Computed values

| Compound | Space group | Case | Theory | Remark | Result |
|---|---|---|---|---|---|
| monoclinic ZnNi3B2(001) surface | C2/m, no. 12 | - | r2SCAN meta-GGA | on (001), nearest to Ni | activation barrier E_a for dissociative adsorption of H2(g) calculated with the r2SCAN functional 0.49 eV; transition-state energy E_TS for dissociative adsorption of H2 (r²SCAN) 0.49 eV; energy of dissociatively adsorbed H2 with adjacent fragments, using the r²SCAN functional -0.18 eV |
| Ca3Mg3AlSi2 | P-62m | (11-21) surface | r2SCAN meta-GGA | on the CaSi side of (11−21), with the saddle 0.13 eV below the gas | activation barrier E_a for dissociative adsorption of H2(g) calculated with the r2SCAN functional 0.00 eV |
| LaRhSi3 | I4mm | (001) surface | r2SCAN meta-GGA | - | activation barrier E_a for dissociative adsorption of H2(g) calculated with the r2SCAN functional 0.35 eV; transition-state energy E_TS for dissociative adsorption of H2 (r²SCAN) 0.35 eV; energy of dissociatively adsorbed H2 with adjacent fragments, using the r²SCAN functional -0.20 eV |
| tetragonal Ta4Si5As3(001) surface | P4mm, no. 99 | - | r2SCAN meta-GGA | on the second side of (001), nearest to As and Ta | activation barrier E_a for dissociative adsorption of H2(g) calculated with the r2SCAN functional 1.03 eV; transition-state energy E_TS for dissociative adsorption of H2 (r²SCAN) 1.03 eV; energy of dissociatively adsorbed H2 with adjacent fragments, using the r²SCAN functional 0.25 eV |
| hexagonal Ni6Si2B(11-21) surface | P-62m, no. 189 | - | r2SCAN meta-GGA | on the NiB side of (11−21), with the saddle 0.64 eV below the gas | activation barrier E_a for dissociative adsorption of H2(g) calculated with the r2SCAN functional 0.00 eV |
| rhombohedral AlGaPt(0001) surface | R-3m, no. 166 | - | r2SCAN meta-GGA | - | activation barrier E_a for dissociative adsorption of H2(g) calculated with the r2SCAN functional 0.59 eV; transition-state energy E_TS for dissociative adsorption of H2 (r²SCAN) 0.59 eV; energy of dissociatively adsorbed H2 with adjacent fragments, using the r²SCAN functional 0.22 eV |
| orthorhombic Cu4La3Ge4(107) surface | Immm, no. 71 | - | the study of a molecule's splitting in DFT (r2SCAN, on a path from the gas that only a learned potential relaxed) | on (107) | activation barrier E_a for dissociative adsorption of H2(g) calculated with the r2SCAN functional 0.00 eV |
| La3Au4Ge4 | Immm | (114) surface | r2SCAN meta-GGA | on (114), nearest to Au and Ge | activation barrier E_a for dissociative adsorption of H2(g) calculated with the r2SCAN functional 0.01 eV; energy barrier for H2 dissociation from the molecularly adsorbed state (r²SCAN) 0.16 eV; transition-state energy E_TS for dissociative adsorption of H2 (r²SCAN) 0.01 eV; energy of dissociatively adsorbed H2 with adjacent fragments, using the r²SCAN functional -0.28 eV |
| osbornite (titanium mononitride) | - | (100) face | r2SCAN meta-GGA | on (100), nearest to N and Ti | activation barrier E_a for dissociative adsorption of H2(g) calculated with the r2SCAN functional 0.82 eV; energy barrier for H2 dissociation from the molecularly adsorbed state (r²SCAN) 0.90 eV; transition-state energy E_TS for dissociative adsorption of H2 (r²SCAN) 0.82 eV; energy of dissociatively adsorbed H2 with adjacent fragments, using the r²SCAN functional 0.74 eV |
| Nd3Cu4Ge4 | Immm | (121) surface | r2SCAN meta-GGA | on (121), nearest to Cu | activation barrier E_a for dissociative adsorption of H2(g) calculated with the r2SCAN functional 0.05 eV; energy barrier for H2 dissociation from the molecularly adsorbed state (r²SCAN) 0.22 eV; transition-state energy E_TS for dissociative adsorption of H2 (r²SCAN) 0.05 eV |